gamma-cobalt(II) metavanadate [P-1, no. 2] by r2SCAN+U => n(Co 3d) per atom summed over filled states 7.1, centroid of the occupied Co 3d PDOS (E_VBM = 0) -2.68 eV, n(V 3d) per atom summed over filled states 2.9, centroid of the occupied V 3d PDOS (E_VBM = 0) -4.02 eV, n(O 2p) per atom summed over filled states 4.8, centroid of the occupied O 2p PDOS (E_VBM = 0) -3.30 eV
Al3 Sc4 Sn1 [Pmm2, no. 25] by r2SCAN => n(Sn 5p) per atom summed over filled states 3.2, occupied Sn 5p band center relative to the Fermi level -2.69 eV
Ag1 O1 Y1 [P4/nmm, no. 129] by r2SCAN => n(Ag 4d) per atom summed over filled states 9.8, occupied Ag 4d band center relative to the Fermi level -4.92 eV, n(Y 4d) per atom summed over filled states 1.4, occupied Y 4d band center relative to the Fermi level -4.65 eV, n(O 2p) per atom summed over filled states 4.9, occupied O 2p band center relative to the Fermi level -5.20 eV
C16H18Cl2N2OZn [P-1, no. 2] by r2SCAN+rVV10 => n(C 2p) per atom summed over filled states 2.8, centroid of the occupied C 2p PDOS (E_VBM = 0) -5.00 eV, n(O 2p) per atom summed over filled states 4.1, centroid of the occupied O 2p PDOS (E_VBM = 0) -5.18 eV, n(Cl 3p) per atom summed over filled states 5.7, centroid of the occupied Cl 3p PDOS (E_VBM = 0) -1.75 eV
RaSbO2Cl [Cmcm] by r2SCAN => n(Sb 5s) per atom summed over filled states 1.5, centroid of the occupied Sb 5s PDOS (E_VBM = 0) -6.52 eV, n(Sb 5p) per atom summed over filled states 1.6, centroid of the occupied Sb 5p PDOS (E_VBM = 0) -3.42 eV, n(O 2p) per atom summed over filled states 5.1, centroid of the occupied O 2p PDOS (E_VBM = 0) -2.97 eV
C5H4N2O3S2 [P-1, no. 2] by r2SCAN+rVV10 => n(N 2p) per atom summed over filled states 4.1, centroid of the occupied N 2p PDOS (E_VBM = 0) -5.62 eV, n(S 3p) per atom summed over filled states 3.8, centroid of the occupied S 3p PDOS (E_VBM = 0) -3.65 eV
Ba2Au3In5 [Ibam] by r2SCAN => n(In 5p) per atom summed over filled states 2.4, occupied In 5p band center relative to the Fermi level -2.65 eV
Ga4 Ir1 Rh1 Y2 [Amm2, no. 38] by r2SCAN => n(Y 4d) per atom summed over filled states 2.0, occupied Y 4d band center relative to the Fermi level -2.65 eV, n(Rh 4d) per atom summed over filled states 8.4, occupied Rh 4d band center relative to the Fermi level -2.49 eV, n(Ir 5d) per atom summed over filled states 8.0, occupied Ir 5d band center relative to the Fermi level -2.68 eV
Pt6GaSn [I-42m] by r2SCAN => n(Pt 5d) per atom summed over filled states 9.0, occupied Pt 5d band center relative to the Fermi level -3.38 eV, n(Ga 4s) per atom summed over filled states 1.3, occupied Ga 4s band center relative to the Fermi level -6.65 eV, n(Ga 4p) per atom summed over filled states 2.1, occupied Ga 4p band center relative to the Fermi level -4.79 eV
Ge2 Mn1 Zr1 [P4/nmm, no. 129] by r2SCAN => n(Ge 4p) per atom summed over filled states 3.0, occupied Ge 4p band center relative to the Fermi level -3.29 eV
CH3NH3AsO2·H2O [P21, no. 4] by r2SCAN+rVV10 => n(As 4p) per atom summed over filled states 1.8, centroid of the occupied As 4p PDOS (E_VBM = 0) -3.63 eV, n(O 2p) per atom summed over filled states 5.0, centroid of the occupied O 2p PDOS (E_VBM = 0) -3.28 eV, n(N 2p) per atom summed over filled states 3.8, centroid of the occupied N 2p PDOS (E_VBM = 0) -7.31 eV
Ba1 Cu1 Te3 Y1 [P21/m, no. 11] by r2SCAN+rVV10 => n(Ba 5p) per atom summed over filled states 6.0, centroid of the occupied Ba 5p PDOS (E_VBM = 0) -13.76 eV, n(Y 4d) per atom summed over filled states 1.9, n(Cu 3d) per atom summed over filled states 9.9, centroid of the occupied Cu 3d PDOS (E_VBM = 0) -2.16 eV, n(Te 5s) per atom summed over filled states 1.8